Calculated properties

Compound & Space group & Functional & Remark & Highest Γ-point phonon frequency [cm^-1] \\
\hline
TaNbO4 & P21/c & SevenNet-l3i5 (machine-learned potential) & without LO-TO splitting & 644 \\